Calculated properties

Calculations on Ag2AlAsZn2 in #99 with PET-OMAD-S (machine-learned potential) yield an elastic stiffness coefficient c11 of 102.8 GPa, an elastic stiffness coefficient c12 of 70.87 GPa, an elastic stiffness coefficient c13 of 68.97 GPa, an elastic stiffness coefficient c33 of 150.3 GPa and an elastic stiffness coefficient c44 of -53.96 GPa.
With PET-OMat-S+D3(BJ) (machine-learned potential), we obtain for ordered Cd0.5Hg0.5Cl2 in #115 (remark: doubtful: the cell is unstable against strain in DFT) an elastic stiffness coefficient c11 of 49.08 GPa, an elastic stiffness coefficient c12 of 32.56 GPa, an elastic stiffness coefficient c13 of 20.18 GPa, an elastic stiffness coefficient c33 of 19.50 GPa and an elastic stiffness coefficient c44 of -0.67 GPa.
With MACE-MPA-0 (machine-learned potential), we obtain for Al5N6Sc in #156 an elastic stiffness coefficient c11 of 341.8 GPa, an elastic stiffness coefficient c12 of 125.0 GPa, an elastic stiffness coefficient c13 of 88.09 GPa, an elastic stiffness coefficient c33 of 348.3 GPa and an elastic stiffness coefficient c44 of -9.02 GPa.
Calculations on InO3Y in #156 with MACE-MPA-0 (machine-learned potential) (remark: doubtful: the cell is unstable against strain in DFT) yield an elastic stiffness coefficient c11 of 207.2 GPa, an elastic stiffness coefficient c12 of 163.7 GPa, an elastic stiffness coefficient c13 of 109.0 GPa, an elastic stiffness coefficient c33 of 190.9 GPa and an elastic stiffness coefficient c44 of 55.18 GPa.
Calculations on CaHg5 in #191 with PET-OMAD-S (machine-learned potential) yield an elastic stiffness coefficient c11 of 64.86 GPa, an elastic stiffness coefficient c12 of 36.89 GPa, an elastic stiffness coefficient c13 of 29.32 GPa, an elastic stiffness coefficient c33 of 45.50 GPa and an elastic stiffness coefficient c44 of -0.38 GPa.
With PET-OMat-S (machine-learned potential), we obtain for GePt in #221 an elastic stiffness coefficient c11 of 119.1 GPa, an elastic stiffness coefficient c12 of 131.6 GPa and an elastic stiffness coefficient c44 of -11.53 GPa.
With DFT-PBE, we obtain for Ba2P2Pb in #115 (remark: doubtful: the cell is unstable against strain in DFT) an elastic stiffness coefficient c11 of 56.22 GPa, an elastic stiffness coefficient c12 of 26.54 GPa, an elastic stiffness coefficient c13 of 27.31 GPa, an elastic stiffness coefficient c33 of 45.08 GPa and an elastic stiffness coefficient c44 of -48.14 GPa.
With DFT-PBE, we obtain for GaAlNSb in P3m1 (remark: doubtful: the cell is unstable against strain in DFT) an elastic stiffness coefficient c11 of 133.2 GPa, an elastic stiffness coefficient c12 of 76.13 GPa, an elastic stiffness coefficient c13 of 11.16 GPa, an elastic stiffness coefficient c33 of 51.37 GPa and an elastic stiffness coefficient c44 of -29.70 GPa.
Calculations on AsGeLa in #119 with MACE-MPA-0 (machine-learned potential) yield an elastic stiffness coefficient c11 of 96.13 GPa, an elastic stiffness coefficient c12 of 57.15 GPa, an elastic stiffness coefficient c13 of 52.67 GPa, an elastic stiffness coefficient c33 of 122.3 GPa and an elastic stiffness coefficient c44 of 0.09 GPa.
With PET-OMat-S (machine-learned potential), we obtain for Li3SbTe4 in #221 an elastic stiffness coefficient c11 of 100.0 GPa, an elastic stiffness coefficient c12 of -0.99 GPa and an elastic stiffness coefficient c44 of -5.28 GPa.
With PET-OMat-S (machine-learned potential), we obtain for FePd in #221 (remark: not the ground state) an elastic stiffness coefficient c11 of 80.65 GPa, an elastic stiffness coefficient c12 of 191.7 GPa and an elastic stiffness coefficient c44 of 77.24 GPa.
Calculations on fcc Mo with DFT-PBE (remark: doubtful: the cell is unstable against strain in DFT) yield an elastic stiffness coefficient c11 of 108.7 GPa, an elastic stiffness coefficient c12 of 305.9 GPa and an elastic stiffness coefficient c44 of -17.29 GPa.
Calculations on CdLi in #221 (at 1 GPa) with CHGNet 0.3.0 (machine-learned potential) yield an elastic stiffness coefficient c11 of 31.85 GPa, an elastic stiffness coefficient c12 of 35.02 GPa and an elastic stiffness coefficient c44 of 9.10 GPa.
Calculations on CoCuGa6 in #187 with PET-OMat-S (machine-learned potential) yield an elastic stiffness coefficient c11 of 53.56 GPa, an elastic stiffness coefficient c12 of 126.9 GPa, an elastic stiffness coefficient c13 of 51.61 GPa, an elastic stiffness coefficient c33 of 95.77 GPa and an elastic stiffness coefficient c44 of -2.42 GPa.
Calculations on BInN2 in #156 with DFT-PBEsol (remark: doubtful: the cell is unstable against strain in DFT) yield an elastic stiffness coefficient c11 of 30.35 GPa, an elastic stiffness coefficient c12 of 330.5 GPa, an elastic stiffness coefficient c13 of 110.0 GPa, an elastic stiffness coefficient c33 of 562.9 GPa and an elastic stiffness coefficient c44 of 48.71 GPa.
With PET-OMat-S (machine-learned potential), we obtain for AsCu2PSn in #99 an elastic stiffness coefficient c11 of 78.63 GPa, an elastic stiffness coefficient c12 of 35.63 GPa, an elastic stiffness coefficient c13 of 43.77 GPa, an elastic stiffness coefficient c33 of 77.34 GPa and an elastic stiffness coefficient c44 of -8.97 GPa.
Calculations on Ru in Im-3m with DFT-PBE (remark: doubtful: the cell is unstable against strain in DFT) yield an elastic stiffness coefficient c11 of 51.17 GPa, an elastic stiffness coefficient c12 of 397.6 GPa and an elastic stiffness coefficient c44 of 178.3 GPa.
Calculations on PdAu in Pm-3m with EAM (force field) yield an elastic stiffness coefficient c11 of 155.3 GPa, an elastic stiffness coefficient c12 of 168.1 GPa and an elastic stiffness coefficient c44 of 69.77 GPa.
With optB88-vdW, we obtain for MgO2Sn in #99 (remark: doubtful: the cell is unstable against strain in DFT) an elastic stiffness coefficient c11 of 98.87 GPa, an elastic stiffness coefficient c12 of 78.21 GPa, an elastic stiffness coefficient c13 of 13.44 GPa, an elastic stiffness coefficient c33 of 22.13 GPa and an elastic stiffness coefficient c44 of -0.15 GPa.
With MACE-MPA-0 (machine-learned potential), we obtain for Cu3Ni3Sn2 in #166 an elastic stiffness coefficient c11 of 221.1 GPa, an elastic stiffness coefficient c12 of 109.1 GPa, an elastic stiffness coefficient c13 of 80.32 GPa, an elastic stiffness coefficient c33 of 230.3 GPa and an elastic stiffness coefficient c44 of 23.46 GPa.
Calculations on MgPbSe2 in #156 with DFT (LDA) (remark: doubtful: the cell is unstable against strain in DFT) yield an elastic stiffness coefficient c11 of 47.85 GPa, an elastic stiffness coefficient c12 of 29.59 GPa, an elastic stiffness coefficient c13 of 31.78 GPa, an elastic stiffness coefficient c33 of 67.61 GPa and an elastic stiffness coefficient c44 of -30.79 GPa.
With EAM (force field), we obtain for Al2CuPt in #164 an elastic stiffness coefficient c11 of 53.96 GPa, an elastic stiffness coefficient c12 of 89.04 GPa, an elastic stiffness coefficient c13 of 62.61 GPa, an elastic stiffness coefficient c33 of 81.33 GPa and an elastic stiffness coefficient c44 of 39.74 GPa.
Calculations on ordered Sc0.5Ga0.5N in #166 (on the lattice of ScInN2) with PET-OMAD-S (machine-learned potential) yield an elastic stiffness coefficient c11 of 251.9 GPa, an elastic stiffness coefficient c12 of 68.91 GPa, an elastic stiffness coefficient c13 of 11.57 GPa, an elastic stiffness coefficient c33 of 287.6 GPa and an elastic stiffness coefficient c44 of 21.01 GPa.
With PET-OMAD-S (machine-learned potential), we obtain for CTaW2 in #166 an elastic stiffness coefficient c11 of 358.7 GPa, an elastic stiffness coefficient c12 of 197.4 GPa, an elastic stiffness coefficient c13 of 227.9 GPa, an elastic stiffness coefficient c33 of 358.8 GPa and an elastic stiffness coefficient c44 of -6.61 GPa.